First-principles data

Within r²SCAN, lithium nitride (P6/mmm, #191) ((0001) plane strained biaxially by +1%, remaining dimensions unchanged) is found to have a directional harmonic mean hole mass ⟨1/m_h*⟩⁻¹ of 1.367 m0, an E_strain of 0.597 meV atom⁻¹ and an average in-plane normal stress (+ tensile, − compressive) of 1.735 GPa.
Within r²SCAN, a 2D slab of ordered W₀.₅Mo₀.₅Te₂ (under an in-plane biaxial strain of +0.8%) is found to have a directional harmonic mean hole mass ⟨1/m_h*⟩⁻¹ of 0.476 m0, an E_strain of 1.427 meV atom⁻¹ and an average in-plane stress σ_2D (+ tensile, − compressive) of 0.848 N/m.
ordered LiCl₀.₈Br₀.₂ (I4/mmm, #139) was studied in PW91, where its directional harmonic mean hole mass ⟨1/m_h*⟩⁻¹ equals 1.020 m0.
nickel phosphorus trisulfide (C2/m, #12) (+0.5% (001) biaxial strain) was studied in LDA (remark: doubtful: the gap is so narrow that the bands may be inverted), where its directional harmonic mean hole mass ⟨1/m_h*⟩⁻¹ equals 0.702 m0.
rhombohedral KNbO3 (R3m) was studied in r²SCAN (remark: doubtful), where its directional harmonic mean hole mass ⟨1/m_h*⟩⁻¹ equals 1.689 m0.
ordered PbZr₀.₅Ti₀.₅O₃ (Fm3̄m, #225) was studied in GGA-PBE, where its directional harmonic mean hole mass ⟨1/m_h*⟩⁻¹ equals 0.451 m0.
zirconium germanate (I4₁/a, #88) (uniaxial [001] strain of +2.25%, laterally clamped) was studied in GGA-PBEsol (remark: doubtful), where its directional harmonic mean hole mass ⟨1/m_h*⟩⁻¹ equals 1.504 m0.
Within mBJ, Ta2O5 (Cmmm) (+0.5% biaxial strain in the (001) plane) is found to have a directional harmonic mean hole mass ⟨1/m_h*⟩⁻¹ of 2.801 m0.
Within LDA, In2Ga3AlN6 (Cm) (+3% biaxial strain in the (001) plane, other dimensions held) is found to have a directional harmonic mean hole mass ⟨1/m_h*⟩⁻¹ of 0.296 m0.
ordered W₀.₅Mo₀.₅S₂ (P6̄m2, #187) (+3% (0001) biaxial strain) was studied in PBE+D3(BJ), where its directional harmonic mean hole mass ⟨1/m_h*⟩⁻¹ equals 0.580 m0, its E_strain equals 26.37 meV atom⁻¹ and its average in-plane normal stress (+ tensile, − compressive) equals 7.904 GPa.
Within GGA-PBE, a 2D slab of InSbSeTe₂ (under an in-plane biaxial strain of +3%) is found to have a directional harmonic mean hole mass ⟨1/m_h*⟩⁻¹ of 0.927 m0, an E_strain of 12.28 meV atom⁻¹ and an average in-plane stress σ_2D (+ tensile, − compressive) of 2.009 N/m.
Within GGA-PBEsol, LaNbO4 (Cmmm) (at 1.5 GPa) is found to have a directional harmonic mean hole mass ⟨1/m_h*⟩⁻¹ of 1.304 m0.
cubic barium titanate (shear strain of +1.8% between the [001] and [110] directions) was studied in r²SCAN (remark: doubtful), where its directional harmonic mean hole mass ⟨1/m_h*⟩⁻¹ equals 1.188 m0.
CaO₆PbTiZr (F4̄3m, #216) was studied in TPSS (remark: doubtful), where its directional harmonic mean hole mass ⟨1/m_h*⟩⁻¹ equals 1.461 m0.
Within GGA-PBEsol, AgH₂NaO₂ (Pma2, #28) ((010) plane strained biaxially by +2.4%, remaining dimensions unchanged) (remark: doubtful) is found to have a directional harmonic mean hole mass ⟨1/m_h*⟩⁻¹ of 2.434 m0.
hafnium germanate (Pc, #7) was studied in r²SCAN (remark: doubtful), where its directional harmonic mean hole mass ⟨1/m_h*⟩⁻¹ equals 3.323 m0.